DFT results

α-Al2O3 in R-3c, La on Al's site next to interstitial O, charge +1, spin 1/2, about C1 symmetry, nucleus: O with 3 Al at 1.84 to 1.95 Å and 1 La at 2.52 Å, 3.34 Å from the atom with the most spin; r2SCAN on HSE06 geometries (remark: in a test radical the isotropic part was over 25% off the all-electron value); isotropic ¹⁷O hyperfine constant A_iso -18.4 MHz; anisotropic part b of the ¹⁷O hyperfine interaction (A∥ = a_iso + 2b) -12.1 MHz
ordered Hf0.5Zr0.5O2 in Pc, #7, Ga_Hf-V_O associate, polar orthorhombic phase, Hf and Zr in alternate (001) planes, charge +2, spin 1/2, on the O site with 2 Hf and 1 Zr at a mean 2.11 Å, about C1 symmetry, nucleus: O with 1 Ga at 2.01 Å, 1 Zr at 2.32 Å and 1 Hf at 2.41 Å, with the most spin; PBEsol on HSE06 geometries; isotropic ¹⁷O hyperfine constant A_iso -28.0 MHz; anisotropic part b of the ¹⁷O hyperfine interaction (A∥ = a_iso + 2b) -93.3 MHz; eQV_zz/h at the ¹⁷O nucleus -8.37 MHz; spin density integrated over the atom's Voronoi cell 0.631 electrons
monoclinic HfO2 in P21/c, Y on Hf's site next to interstitial Cu, charge -1, spin 1/2, about C1 symmetry, nucleus: O with 4 Hf at 2.10 to 2.32 Å and 1 Cu at 2.19 Å, 2.19 Å from the atom with the most spin; PBEsol on HSE06 geometries (remark: this charge is never the stable one); isotropic ¹⁷O hyperfine constant A_iso -48.3 MHz; anisotropic part b of the ¹⁷O hyperfine interaction (A∥ = a_iso + 2b) -10.7 MHz; eQV_zz/h at the ¹⁷O nucleus 1.41 MHz; spin density integrated over the atom's Voronoi cell 0.078 electrons
monoclinic zirconia in P21/c, #14, Cl_O-O_i associate, charge -2, spin 1/2, on the O site with 3 Zr at a mean 2.09 Å, about C1 symmetry, nucleus: O with 4 Zr at 2.13 to 2.23 Å, 2.16 Å from the atom with the most spin; HSE06; isotropic ¹⁷O hyperfine constant A_iso 1.26 MHz; anisotropic part b of the ¹⁷O hyperfine interaction (A∥ = a_iso + 2b) -3.00 MHz; eQV_zz/h at the ¹⁷O nucleus -0.93 MHz; electric field gradient asymmetry parameter 0.69; spin density integrated over the atom's Voronoi cell 0.038 electrons; p contribution to the site's PAW-sphere spin magnetisation 0.002 electrons
monoclinic gallium oxide, Au_Ga, charge -1, spin 1/2, on the Ga site with 6 O at a mean 2.00 Å, about C1 symmetry, nucleus: O with 2 Ga at 1.80 Å and 1 Au at 2.09 Å, 2.09 Å from the atom with the most spin; r2SCAN on HSE06 geometries (remark: in a test radical the isotropic part was over 25% off the all-electron value); isotropic ¹⁷O hyperfine constant A_iso -87.1 MHz; anisotropic part b of the ¹⁷O hyperfine interaction (A∥ = a_iso + 2b) -13.2 MHz
α-quartz silica, Ge_Si-Na_i associate, charge 0, spin 1/2, about C1 symmetry, nucleus: O with 1 Si at 1.59 Å and 1 Ge at 1.82 Å, 1.82 Å from the atom with the most spin; PBEsol on HSE06 geometries (remark: this charge is never the stable one); isotropic ¹⁷O hyperfine constant A_iso -119 MHz; anisotropic part b of the ¹⁷O hyperfine interaction (A∥ = a_iso + 2b) -27.0 MHz; spin density integrated over the atom's Voronoi cell 0.170 electrons